## titanium(II) selenide (TiSe) (Pnma, No. 62), (001)-oriented surface, 6.3 Å thick layer
PW91 results
density of states within about 0.2 eV of the Fermi level: 0.969 states/eV per atom

## AuZnGa, (10-10) film, about 12 Å thick (on the ordered crystal's own axes)
WC results
density of states within about 0.2 eV of the Fermi level: 0.365 states/eV per atom

## RuFe2Ni (P4/mmm)
DFT-PBE results
density of states within about 0.2 eV of the Fermi level: 1.313 states/eV per atom
spin polarisation near the Fermi level: -11.30 %
largest spin moment on one atom: 2.396 μB

## FeNiB2 (iron nickel boride) (Pmc21, No. 26), (010)-oriented surface, 11.7 Å thick layer
DFT-r2SCAN results
density of states within about 0.2 eV of the Fermi level: 0.390 states/eV per atom
spin polarisation near the Fermi level: -23.54 %
largest spin moment on one atom: 1.824 μB